Compound & Symmetry & Case & Theory & Result \\
\hline
L12 Pt3Al & - & at the lattice parameters of Pt3Ga & RPBE+SOC & N(E) within ~0.2 eV of E_F 0.671 states/eV per atom; mean Fermi velocity ⟨v_F⟩ 3.420 10⁵ m/s \\
trigonal Ag1 Au2 In3 & P3m1 & at the lattice parameters of CuAu2In3 & DFT (PBEsol) & nearest-neighbor distance averaged over all atoms 2.762 Å; mean bond length between the Ag site and its 6 nearest neighbours 2.763 Å \\